Computed values

[HSE06] ScOF in Pnma: calculated VBM–CBM gap = 6.92 eV
[r2SCAN+rVV10] triclinic C₉H₂₄Cl₂N₂O in P1̄: volume per atom = 8.8 Å³/atom
[r2SCAN] orthorhombic Ba₆MgAl₂ in Immm: average volume of barium atoms by Bader partitioning = 41.6 Å³, average volume of magnesium atoms by Bader partitioning = 70.5 Å³, average volume of aluminum atoms by Bader partitioning = 47.7 Å³
[r2SCAN] hexagonal Zr₂RhAl₃ in P6₃/mmc: perceptual lightness L* = 77, CIE a* = 0.00, b* value = 5, C*_ab = 5
[r2SCAN] orthorhombic MgPd₅Au₂ in Pbam: average imaginary part of the interband relative permittivity (800–2500 nm) = 44
[r2SCAN] BaAg6Au6 in Immm: Ba 5p orbital occupancy per atom = 6.0, occupied Ba 5p band centre relative to E_F = -13.88 eV, Ag 4d orbital occupancy per atom = 9.9, occupied Ag 4d band centre relative to E_F = -4.66 eV, Au 5d orbital occupancy per atom = 9.8, occupied Au 5d band centre relative to E_F = -4.52 eV
[r2SCAN] tetragonal LaPtIn₃ in I4mm: absorptive part of the interband relative permittivity at 3 eV = 16, absorptive part of the interband relative permittivity at 5 eV = 6.0
[r2SCAN] La3NiPt2Sn3 in P-62m: ρλ along the worst axis = 47.7 ×10⁻¹⁶ Ω m²